Computed values

r2SCAN+rVV10 predicts that TaGaSCl₄ (C2) has a volume of 26 Å³ per atom.
r2SCAN predicts that KLiZrF₆ (P312) (remark: doubtful) has a hole mass (harmonic mean over directions) of 7.521 m_e.
PET-OMat-S (machine-learned potential) gives LaAgGa₂Al (I-4m2) a bulk modulus of 74 GPa.
GAM predicts that Ga₆P₂AsSb₃ (P3m1) (remark: without LO-TO splitting) has a top optical phonon of 344 cm⁻¹.